First-principles data

crystal, space group, case, method, CBM effective mass [m_0]
InSiO₃, P3̄1m, keeping the InGeO₃ lattice, r²SCAN, 0.28
Ag₃PSe₄, Pmn2₁, "biaxial ε∥ = +0.8%, (100) plane", GGA-PBEsol, 0.13
K6ZnCdH10, I-42m, "+2% biaxial strain in the (001) plane, other dimensions held", GGA-PBEsol, 0.61
BiSeI, P2₁/m, "(100) biaxial strain, ε∥ = +1%, ε⊥ = 0", mBEEF, 0.29